Simulation summary

DFT-PBEsol gives the neutral point defect In_{i} in elpasolite InAgCs2Cl6 (30-atom supercell) a maximum displacement of a host atom from its unrelaxed position of 2.030 Å.
vdW-DF-cx gives the (110) surface of FePtNi2 in Pmmm (4.1 Å film) a near-Fermi-level density of states (DOS, window half-width ≈ 0.2 eV) of 1.024 states/eV per atom, a spin polarization around the Fermi energy of -57.28 % and a maximum site-projected spin moment of 3.001 μB.
DFT (LDA) predicts that a (110) thin film of BN (approx. thickness 9 Å, Ga instead of the outermost B) has a near-Fermi-level density of states (DOS, window half-width ≈ 0.2 eV) of 0.199 states/eV per atom.
PBE0@PBE predicts that Cs substituting for K in perovskite KMgF3 in Pm-3m (1 in 7) has a theoretical largest energy gap near the Fermi level of 10.35 eV and a theoretical energy of the lowest unoccupied state relative to the highest occupied state of 10.35 eV.
SevenNet-0+D3(BJ) (machine-learned potential) predicts that a neutral Sb-on-I antisite (site 2 of 2) in Sb2SSeI2 in Pmn21 (24-atom cell, from the pure elements) has a defect formation enthalpy ΔHf of 1.86 eV.
DFT-PBE predicts that a sheet of BiSb3Se2Te4 has an electron affinity of 4.34 eV.
SevenNet-0 (machine-learned potential) gives K2La2SiC3O12 in Pm a highest Γ-point phonon frequency of the simulation cell of 1542 cm^-1.
PBE0@PBE predicts that a sheet of 2H-SnS2 in P-3m1 (1 layer) has an electron affinity of 4.59 eV. In experiments on SnS2 (P-3m1), the electron affinity is 4.2 eV.
DFT (r2SCAN) predicts that the (100) surface plane of ordered NiGe0.5Si0.5 in P21 (13.7 Å thick film) has a surface energy per unit area of 0.57 J/m^2.
PET-OMat-S (machine-learned potential) predicts that BaHfTe3 (barium hafnium telluride) in Pnma has a ΔEf of -1.15 eV atom⁻¹.
rSCAN gives In2GaAlAs2N2 in Pm a theoretical E_gap of 0.00 eV.
RPBE gives Pt4Ni3PdSi8 (platinum nickel palladium silicide) in Pm an atomic volume of 14.5 Å^3/atom.
DFT (LDA) gives a sheet of GeBi2Te4 in R-3m (2 layers) an electron affinity of 4.54 eV.
DFT-PBEsol predicts that the (0001) surface of LaAu3 in P63/mmc (4.7 Å film) has an electron work function of 4.14 eV.
PBE0@PBE predicts that a nanosheet of ordered In0.5Ga0.5Se in R3m (1-layer slab) has a theoretical E_gap of 3.01 eV.
DFT-PBE gives ordered Mg0.75Zn0.25O in P4/mmm (at a (001) biaxial strain of +1.6%) an a-axis lattice constant of 4.341 Å and a lattice parameter c of 4.220 Å.